Calculated properties

Formula  Symmetry  System  Functional  Remark  Result
Ca$_3$SeC$_3$  P-6m2  -  DFT-PBEsol  -  electron effective mass 1.17 m_0
Hf$_2$Ge  I4/mcm  -  DFT-PBEsol  -  volume per atom 18.8 Å3/atom
fcc gold  -  -1.5% isotropic strain within the (111) plane  EAM (force field)  -  strain-induced change in total energy 4.916 meV/atom; direction-averaged in-plane stress σ$_{ip}$ (positive for tension) -3.216 GPa
Na$_2$PbSnCl$_6$  R3  -1% [0001] uniaxial strain  DFT-r2SCAN  without LO-TO splitting  highest phonon wavenumber at q = 0 (without LO–TO splitting) 231 cm-1
Ca$_5$As$_5$P$_3$  Cm  -  PET-OMAD-S+D3(BJ) (machine-learned potential)  -  transverse sound velocity v$_t$ of the polycrystalline aggregate 3.163 km s⁻¹; Debye temperature from elastic wave velocities 370.2 K
Sc$_3$In$_2$GaN$_6$  P2/m  -  DFT-PBEsol  -  formation energy from the elements -0.95 eV per atom
Ti3Se3S2Te  P1  -  rVV10  -  lowest optical phonon frequency at Γ (imaginary shown as negative) 88.44 cm-1
alpha-lead dioxide  -  +0.5% [100] uniaxial strain  vdW-DF3-opt2  -  strain-induced change in total energy 0.086 meV/atom; uniaxial stress σ (positive in tension) 0.419 GPa